## ZrNb13N (space group P4/nmm), (110) surface
r²SCAN results
work function: 4.41 eV

## Mg2In2SeS4 (space group P-3m1)
r²SCAN+rVV10 results
magnetic moment per atom: 0.00 μB/atom

## Sc3SiSe2 (space group P-3m1), spin-orbit: if heavy
phonons alone in r²SCAN, at 300 K results
phonon-limited electrical resistivity at room temperature (r2SCAN, including any spin-orbit correction): 28.00 μΩ cm
electronic mean free path ℓ at room temperature from r²SCAN, with any spin–orbit coupling correction included: 7.2 nm

## LiBe2AlS4 (space group I-4)
evGW0 from r²SCAN results
minimum direct band gap (evGW0): 5.21 eV

## Li2Ca3Pr3Zn4 (space group P4/mmm)
r²SCAN results
remark: 4f moments left out; the magnetic order is undecided
highest magnetic moment on any atom: 0.10 Bohr magnetons
net magnetization: 0.01 T
magnitude of the spin polarization at the Fermi level: 6 %

## K6(XeO6)(O2) (space group P-1)
HSE results
computed band-gap energy: 2.33 eV

## LiCa6In2O6 (space group I4/mmm)
a learned potential, harmonic, on a structure that the potential relaxed and DFT didn't results
frequency of the softest zone-centre optic mode with a machine-learning interatomic potential (negative when imaginary): 54 cm^-1
MLIP highest zone-center phonon frequency without the non-analytical correction: 534 cm^-1
lowest cell-doubling zone-boundary phonon frequency (MLIP, imaginary modes shown as negative): -21 cm^-1
MLIP minimum phonon frequency ω_min (negative if imaginary, otherwise 0): -21 cm^-1
maximum phonon frequency (machine-learning potential): 536 cm^-1

## AlSbO4 (space group I41md)
r²SCAN with independent particles and G0W0's gap results
reciprocal dispersive power: 64.6
difference in optical absorption threshold between polarizations: 0.98 eV
ε∞ (IPA): 3.27
theoretical maximum solar cell efficiency for a film 500 nm thick: 0.0 %
abs. coeff. (589 nm): 0.00 per μm